DFT results

compound, space group, system, experiment, theory, remark, result
trigonal Sc₂Ge₂Te₅, "P-3m1, trigonal", ε_biax = -1.6% in the (10-10) plane, -, rev-vdW-DF2, -, mean atomic volume 28 A^3/atom
monoclinic V₂NbTaO₁₀, "Pm, monoclinic", "(100) in-plane biaxial strain of +1%, no out-of-plane cell relaxation", -, PBE, -, average distance from each atom to its closest neighbor 1.789 Å; minimum first-shell distance around V 1.641 Å; longest V bond length in the first coordination shell 1.989 Å
tetragonal InAlCdTe₄, "I-4, tetragonal", -, -, LDA, -, calculated band gap 1.1 eV
monoclinic HfMgSi₂O₇, "C2, monoclinic", uniaxial strain ∥ [010]: -3%, -, PBE, -, electron effective mass m* 0.57 mₑ
orthorhombic NiFe₂Co₃, "Pmm2, orthorhombic", -, -, r²SCAN, -, net spin moment 1.9 μB/atom
tetragonal TiZrBa₂O₆, "P4/mmm, tetragonal", "(110) in-plane biaxial strain of +3%, no out-of-plane cell relaxation", -, PBE, -, hole effective mass mh* harmonically averaged over directions 1.367 mₑ; elastic strain energy 25.84 meV per atom; mean in-plane stress (negative in compression) 9.368 GPa
hexagonal ReMo₂NbS₈, "P-6m2, hexagonal", "(0001) in-plane biaxial strain of +1.6%, no out-of-plane cell relaxation", -, PBE+D3(BJ), -, electronic density of states near the Fermi level (within about 0.4 eV) 0.379 states/eV per atom; near-EF spin polarization 8.70 %; elastic strain energy 5.777 meV per atom; mean in-plane stress (negative in compression) 3.630 GPa
orthorhombic Bi₃GaIn₂, "C222, orthorhombic", ε_biax = +1.6% in the (100) plane, -, PBEsol, -, mean atomic volume 29 A^3/atom
cubic SnNiCuAg, "F-43m, cubic", ε_biax = +1% in the (001) plane, -, PBE, -, ρ 9.379 g/cm3; average distance from each atom to its closest neighbor 2.717 Å; minimum first-shell distance around Ni 2.717 Å; longest Ni bond length in the first coordination shell 2.717 Å
tetragonal InSi₂VO₈, "I-4m2, tetragonal", -, -, SevenNet-l3i5 (machine-learned potential), -, lowest zone-center optical phonon frequency (negative if imaginary) 135.1 1/cm
cubic perovskite CaFeO3, Pm-3m, -, -, r²SCAN, -, mean atomic volume 11 A^3/atom
orthorhombic SiSe₂, -, ε_biax = +3% in the (100) plane, -, r²SCAN+D3(BJ), -, hole effective mass mh* harmonically averaged over directions 1.301 mₑ; elastic strain energy 8.816 meV per atom; mean in-plane stress (negative in compression) 1.665 GPa
MgZnO2, Pmn21, +1% biaxial strain in the (001) plane, "Mg0.5Zn0.5O (alloy): band gap = 4.5 eV (film, metastable solid solution)", GW (G₀W₀@PBE), -, calculated band gap 3.4 eV
rhombohedral YLiPCl, "R3m, rhombohedral", ε_biax = +1.5% in the (0001) plane, -, LDA, -, hole effective mass mh* harmonically averaged over directions 2.063 mₑ
trigonal Sr₃O₂Se, "P-3m1, trigonal", -, -, PBEsol, -, E_f -2.4 eV per atom
hexagonal InC, "P6₃/mmc, hexagonal", -, -, LDA, without LO-TO splitting, highest Γ-point phonon frequency 508 1/cm
MgAl, R-3m, -2% uniaxial strain along [1-100], -, PBEsol, -, "electronic density of states near the Fermi level (within about 0.2 eV) 0.424 states/eV per atom; mean Fermi velocity ⟨vF⟩ 11.44 10⁵ m/s; elastic strain energy 1.765 meV per atom; uniaxial stress (+ tensile, − compressive) -1.631 GPa"
Ba2TiRuO6, P4/mmm, -, -, r²SCAN, doubtful, net spin moment 0.2 μB/atom
W₂Se₃S, -, "sheet, +3% uniaxial strain along the shortest lattice vector", -, HSE06@PBE, -, electron affinity χ 3.5 eV
hexagonal Co₉Mg₂Sr, "P6₃/mmc, hexagonal", -, -, PBE, -, E_f 0.1 eV per atom
tetragonal Pb₂NaRbCl₆, "P4/mmm, tetragonal", at 1.5 gigapascals, -, GLLB-SC, -, calculated band gap 2.5 eV
rhombohedral RbAsF₆, "R-3, rhombohedral", at 6 gigapascals, -, HSE06@PBE, -, calculated Eg (direct) 7.651 eV
WS₂, -, "sheet, in-plane εxx = εyy = -1%", -, Stillinger-Weber (force field), -, elastic strain energy 2.812 meV per atom; average in-plane stress (tensile positive) -1.633 N/m
Pd5AuSn2, Amm2, -, -, SevenNet-0 (machine-learned potential), -, lowest zone-center optical phonon frequency (negative if imaginary) 25.37 1/cm